We ran DFT-LDA on Cu1 Ta2 Ti1 (space group P4mm) and found that its N(E) within ~0.2 eV of E_F is 0.987 states/eV per atom and its mean magnitude of the group velocity on the Fermi surface is 3.522 10⁵ m/s.
We ran DFT-LDA on Co1 Ge1 Ni3 Pb1 (space group P3m1) and found that its total magnetic moment per atom is 0.00 μB per atom.